Simulation summary

MgPb4Zn2Te7 (space group Imm2), on the lattice of MgCd4Zn2Te7 by r2SCAN -> average nearest-neighbor distance 2.731 Å, Pb-site bond length averaged over the 4 nearest neighbours 2.951 Å
tetragonal Pb2 S1 Te2 Zn1 (space group I4/mmm, #139), in the Pb2CdSTe2 lattice by r2SCAN -> average nearest-neighbor distance 2.610 Å, Zn-site bond length averaged over the 6 nearest neighbours 3.011 Å
tetragonal Ni4 Sb1 Sn1 (space group P4mm, #99), [001], [110] shear strain component = +1.5% by r2SCAN -> average nearest-neighbor distance 2.518 Å, shortest Ni–neighbor distance in the first coordination shell 2.493 Å, d_max from Ni to its first coordination shell 2.658 Å
monoclinic C8H6S2 (space group P2_1/c, #14), [001], [010] shear strain component = +3.6% by r2SCAN+D3(BJ) -> average nearest-neighbor distance 1.197 Å, shortest C–neighbor distance in the first coordination shell 1.078 Å, d_max from C to its first coordination shell 1.438 Å
cubic Ge1 V3 (space group Pm-3n, #223), in the V3Sn lattice by r2SCAN -> average nearest-neighbor distance 2.540 Å, Ge-site bond length averaged over the 12 nearest neighbours 2.759 Å
trigonal C1 Mo2 N3 Ta2 (space group P3m1, #156), uniaxial ε_[0001] = +1%, ε_⊥ = 0 by r2SCAN -> average nearest-neighbor distance 2.204 Å, shortest C–neighbor distance in the first coordination shell 2.181 Å, d_max from C to its first coordination shell 2.249 Å
hexagonal Al1 Co1 Cu1 (space group P-62m, #189), in the TiCoAl lattice by PBEsol -> average nearest-neighbor distance 2.507 Å, Cu-site bond length averaged over the 13 nearest neighbours 2.725 Å
tetragonal Ca1 Cu1 Ru1 Si2 (space group I-4m2, #119), ε_biax = -1.5% in the (001) plane, all other strains zero by r2SCAN -> average nearest-neighbor distance 2.503 Å, shortest Ru–neighbor distance in the first coordination shell 2.365 Å, d_max from Ru to its first coordination shell 2.365 Å
tetragonal N1 O1 V4 (space group I4_1md, #109), in the Ti4NO lattice by PBEsol -> average nearest-neighbor distance 2.006 Å, V-site bond length averaged over the 3 nearest neighbours 2.063 Å
monoclinic H2 K1 O3 P1 S1 (space group Cm, #8), ε_biax = +3% in the (001) plane, all other strains zero by PBEsol -> average nearest-neighbor distance 1.513 Å, shortest H–neighbor distance in the first coordination shell 1.045 Å, d_max from H to its first coordination shell 1.045 Å
tetragonal Mo1 Nb1 Pt6 (space group P4/mmm, #123), ε_biax = -1.5% in the (001) plane, all other strains zero by PBEsol -> average nearest-neighbor distance 2.744 Å, shortest Nb–neighbor distance in the first coordination shell 2.744 Å, d_max from Nb to its first coordination shell 2.762 Å
orthorhombic O4 Sr3 Zn1 (space group Amm2, #38), in the Ba3ZnO4 lattice by HSE06 -> average nearest-neighbor distance 2.284 Å, Sr-site bond length averaged over the 4 nearest neighbours 2.479 Å
cubic Cu5 Lu1 (space group F-43m, #216), in the UCu5 lattice by r2SCAN -> average nearest-neighbor distance 2.588 Å, Lu-site bond length averaged over the 16 nearest neighbours 2.917 Å
Fe3Ir8 (space group C2/m), +1.12% shear strain between [001] and [010] by PBEsol -> average nearest-neighbor distance 2.634 Å, shortest Fe–neighbor distance in the first coordination shell 2.616 Å, d_max from Fe to its first coordination shell 2.682 Å
orthorhombic Al1 Bi2 In1 N4 Sc8 (space group Imm2, #44), ε_biax = +3% in the (001) plane, all other strains zero by r2SCAN -> average nearest-neighbor distance 2.474 Å, shortest In–neighbor distance in the first coordination shell 3.183 Å, d_max from In to its first coordination shell 3.421 Å
rhombohedral B2 Co1 O6 Pb1 (space group R-3, #148), in the CoB2SnO6 lattice by r2SCAN (remark: doubtful: the cells may be in different spin or electronic states, so their differences needn't come from the stated change) -> average nearest-neighbor distance 1.518 Å, Pb-site bond length averaged over the 6 nearest neighbours 2.344 Å
monoclinic Ge5 Sr1 Te6 (space group C2/m, #12), in the SrSn5Te6 lattice by HSE06 -> average nearest-neighbor distance 2.862 Å, Ge-site bond length averaged over the 6 nearest neighbours 3.199 Å
OsRhPtNi (space group Pmmm), on the lattice of FeRhPtNi by PBEsol -> average nearest-neighbor distance 2.597 Å, Os-site bond length averaged over the 12 nearest neighbours 2.632 Å
Rb4SiO4 (space group P-1), -3% uniaxial strain along [100], other dimensions held by r2SCAN -> average nearest-neighbor distance 2.126 Å, shortest Rb–neighbor distance in the first coordination shell 2.645 Å, d_max from Rb to its first coordination shell 3.033 Å
FeCo5Pd (space group R3m), -2.4% uniaxial strain along [11-20], other dimensions held by PBEsol -> average nearest-neighbor distance 2.431 Å, shortest Co–neighbor distance in the first coordination shell 2.405 Å, d_max from Co to its first coordination shell 2.637 Å
tetragonal C6 Ti1 W3 Zr2 (space group P4mm, #99), ε_biax = +2% in the (100) plane, all other strains zero by r2SCAN -> average nearest-neighbor distance 2.204 Å, shortest Zr–neighbor distance in the first coordination shell 2.261 Å, d_max from Zr to its first coordination shell 2.349 Å
cubic Sn1 Ta3 (space group Pm-3n, #223), uniaxial ε_[111] = +3%, ε_⊥ = 0 by r2SCAN -> average nearest-neighbor distance 2.756 Å, shortest Sn–neighbor distance in the first coordination shell 2.990 Å, d_max from Sn to its first coordination shell 2.994 Å
tetragonal Ag4 La1 O4 Y3 (space group I4mm, #107), ε_biax = +2% in the (100) plane, all other strains zero by r2SCAN -> average nearest-neighbor distance 2.460 Å, shortest Y–neighbor distance in the first coordination shell 2.230 Å, d_max from Y to its first coordination shell 2.238 Å
tetragonal La3 Si2 (space group P4/mbm, #127), in the Pu3Si2 lattice by PBEsol -> average nearest-neighbor distance 2.697 Å, average distance from the La site to its first coordination shell 2.964 Å
triclinic Ir8 S7 Te5 (space group P1, #1), ε_biax = +2.4% in the (001) plane, all other strains zero by r2SCAN -> average nearest-neighbor distance 2.467 Å, shortest Te–neighbor distance in the first coordination shell 2.549 Å, d_max from Te to its first coordination shell 2.660 Å
rhombohedral Cu2 In1 Rh1 Sc4 (space group R-3m, #166), [0001], [1-100] shear strain component = +4.5% by r2SCAN -> average nearest-neighbor distance 2.765 Å, shortest Cu–neighbor distance in the first coordination shell 2.779 Å, d_max from Cu to its first coordination shell 3.463 Å
monoclinic Al2 As4 Ra2 Sr1 (space group C2/m, #12), in the Ba2SrAl2As4 lattice by PBEsol -> average nearest-neighbor distance 2.710 Å, Ra-site bond length averaged over the 14 nearest neighbours 3.700 Å
fluorite-type americium dioxide, ε_biax = +2.25% in the (001) plane, all other strains zero by PBEsol -> average nearest-neighbor distance 2.342 Å, shortest O–neighbor distance in the first coordination shell 2.342 Å, d_max from O to its first coordination shell 2.342 Å
tetragonal Ru8 W1 (space group I4/mmm, #139), [001], [110] shear strain component = +1.5% by r2SCAN -> average nearest-neighbor distance 2.662 Å, shortest Ru–neighbor distance in the first coordination shell 2.651 Å, d_max from Ru to its first coordination shell 2.734 Å
tetragonal Al1 Au1 Cu2 (space group P4/mmm, #123), in the Pd2AuAl lattice by r2SCAN -> average nearest-neighbor distance 2.683 Å, Cu-site bond length averaged over the 13 nearest neighbours 2.829 Å
rhombohedral B2 Ba2 Cd1 O6 (space group R-3m, #166), in the Ba2MgB2O6 lattice by r2SCAN -> average nearest-neighbor distance 1.693 Å, Cd-site bond length averaged over the 6 nearest neighbours 2.224 Å
orthorhombic osmium disulfide (space group Pnnm, #58), in the FeS2 lattice by r2SCAN -> average nearest-neighbor distance 2.162 Å, Os-site bond length averaged over the 6 nearest neighbours 2.252 Å